Calculated properties

compound, symmetry, theory, asymptotic Curie temperature [K]
NaLiReBr6, #163, r2SCAN+rVV10, -57